{"compound": "Se2S", "space_group": "P21/c", "method": "DFT-r2SCAN", "cell volume per atom [Å3/atom]": 29.6}
{"compound": "MgAu2O4", "space_group": "I41, tetragonal", "system": "(101)-oriented surface", "method": "DFT-r2SCAN", "remark": "may be polar", "γ_surf [J m⁻²]": 1.45}
{"compound": "SrLaAlSiO6", "space_group": "F-43m", "method": "DFT-HSE06", "cell volume per atom [Å3/atom]": 10.3}
{"compound": "MnPt3O8", "space_group": "P2/m", "method": "DFT-HSE06", "E_form [eV/atom]": -0.74}
{"compound": "cubic Li3Bi", "space_group": "Fm-3m", "system": "temperature: 300, bands: hse06, carriers: electrons, doping: 19", "method": "AMSET without the carriers' screening of phonons (r2SCAN's bands fitted to HSE06's, with spin-orbit coupling)", "S (AMSET, ne = 10¹⁹ cm⁻³, T = 300 K) [μV/K]": -237, "n-type PF_max at room temperature calculated with AMSET [μW/(cm K²)]": 9.9, "peak n-type thermoelectric power factor S²σ at room temperature along the most favorable axis, from AMSET [μW/(cm K²)]": 9.9, "thermoelectric power factor (PF) anisotropy ratio, best/worst axis, with electron doping optimised for the best axis (AMSET, T = 300 K)": 1.0, "peak n-type ZT at room temperature with an assumed lattice thermal conductivity": 0.23}
{"compound": "(NH4)4NbW3O12", "space_group": "I-4m2, tetragonal", "method": "DFT-r2SCAN", "energy width ΔE of the transparent range above the lowest plasmon resonance [eV]": 1.58, "width of the hyperbolic energy window [eV]": 0.00, "C*ab": 71, "CIE L*": 43, "CIELAB a*": 66, "color coordinate b*": 26}
{"compound": "LiGe", "space_group": "P2/m, monoclinic", "method": "DFT-r2SCAN", "E_form [eV/atom]": -0.25}
{"compound": "KDyF4", "space_group": "P4/mmm, tetragonal", "method": "DFT-r2SCAN", "cell volume per atom [Å3/atom]": 15.1}
{"compound": "NaLaCo4P4", "space_group": "P4/mmm, tetragonal", "method": "DFT-r2SCAN", "modulus of elasticity in shear [GPa]": 65, "elastic modulus (E) [GPa]": 162}
{"compound": "CaNi3CoO8", "space_group": "R-3m, rhombohedral", "method": "r2SCAN+U", "E_form [eV/atom]": -1.30}
{"compound": "Be4GeTe5", "space_group": "P3m1, trigonal", "method": "r2SCAN+rVV10", "computed bandgap [eV]": 1.30}
{"compound": "CdInAlTe4", "space_group": "I-4, tetragonal", "method": "PBEsol, with HSE06's band energies", "share of electron resistivity from LA and TA phonon scattering (nearest 5%) [%]": 5, "electron transport lifetime τtr [fs]": 28, "electron mobility along the highest-mobility axis (full matrix elements) [cm² V⁻¹ s⁻¹]": 140, "abs(S) at ne = 10¹⁸ cm⁻³ (same model) [μV/K]": 390, "electron density-of-states effective mass (HSE06) [mₑ]": 0.64, "basal-plane electron mobility (tetragonal, trigonal or hexagonal crystal) [cm² V⁻¹ s⁻¹]": 130}
{"compound": "Y2InTe4", "space_group": "R-3m", "method": "optB86b-vdW", "cell volume per atom [Å3/atom]": 33.4}
{"compound": "cubic Laves phase LuCo2", "space_group": "Fd-3m", "method": "DFT-r2SCAN", "E_form [eV/atom]": -0.19}
{"compound": "Cs6BeBi2Te", "space_group": "R-3m, rhombohedral", "system": "(0001)-oriented surface", "method": "r2SCAN+rVV10", "γ_surf [J m⁻²]": 0.16}
{"compound": "HgS", "space_group": "C2/c, monoclinic", "system": "(110)-oriented surface", "method": "DFT-r2SCAN", "γ_surf [J m⁻²]": 0.16}
{"compound": "TaMnCo2", "space_group": "Fm-3m, cubic", "system": "double counting: fixed, bands: r2scan, kelvin: 600", "method": "r2SCAN+DMFT at 600 K with a fixed double counting", "relative change in resistivity for a tenfold reduction in the assumed scattering rate [%]": 25, "paramagnetic PF (DMFT, 600 K) [μW/(cm K²)]": 5.5, "paramagnetic DMFT electronic thermal conductivity at 600 K [W/mK]": 15.2}
{"compound": "TiVO3", "space_group": "R-3, rhombohedral", "system": "gap: HSE06, wavelength: 589, thickness: 500", "method": "an independent-particle absorption spectrum (r2SCAN+U, shifted to HSE06's gap)", "computed optical absorption edge minus bandgap [eV]": 0.26, "RI at 589 nm": 4.31, "birefringence Δn at 589 nm": 1.222}
{"compound": "NaPb2LaSe4", "space_group": "Imma, orthorhombic", "method": "DFT-r2SCAN", "computed Eg (direct) [eV]": 1.41}
{"compound": "Li7I8", "space_group": "Cm", "method": "DFT-HSE06", "computed Eg (direct) [eV]": 2.86}
{"compound": "MgBeNF", "space_group": "R-3m, rhombohedral", "method": "DFT-HSE06", "computed Eg (direct) [eV]": 5.34}
{"compound": "GaHfTe", "space_group": "P4/nmm, tetragonal", "method": "r2SCAN+D4", "magnetic moment per atom [μ_B/atom]": 0.00}
{"compound": "Ti6Os5Hg", "space_group": "P4/mmm, tetragonal", "method": "DFT-r2SCAN", "r2SCAN square-wire resistivity ρ (w = 8 nm, T = 300 K) [micro-ohm cm]": 55.3}
{"compound": "Cs7Ag4", "space_group": "P-3m1", "system": "(0001) surface", "method": "DFT-r2SCAN", "γ_surf [J m⁻²]": 0.05}